DFT-LDA predicts that KRbMg$_3$GeP$_4$ [P2, No. 3] (remark: doubtful: it includes the strain energy of another functional's geometry) has an energy of mixing from Rb2Mg3GeP4 and K2Mg3GeP4 in the C222 structure of 0.662 meV/atom.